We ran PBEsol+DMFT at 600 K with a fixed double counting on niobium manganese silicide (NbMnSi) (P-62m, #189) (double counting: fixed, bands: pbesol, kelvin: 600) and found that its magnetic-ion contribution to the states at the poorer edge of the DMFT gap (0 if there is no gap or a wide band sets it) is 0.00 %.
When gadolinium indium oxide (Gd3In5O12) (P-3m1, #164) is calculated with r2SCAN meta-GGA, the heat of formation is -2.5 eV atom⁻¹.